| compound | method | remark | energy of reaction with all species adsorbed separately [eV] |
|---|---|---|---|
| the reaction COH* → OH* + C* on Ir(211) | optB88-vdW//rev-vdW-DF2 | not checked against measurements | -0.08 |